We ran r2SCAN meta-GGA on Y3GeOS (space group P21/m) and found that its plasma frequency is 2.31 eV, its RMS Fermi velocity is 4.08 ×10⁵ m/s, its ρλ is 39.3 ×10⁻¹⁶ Ω m², its minimum unscreened plasma frequency is 1.80 eV, its maximum plasma energy ħω_p is 2.56 eV and its resistivity–mean free path product along the best axis is 33.1 ×10⁻¹⁶ Ω m².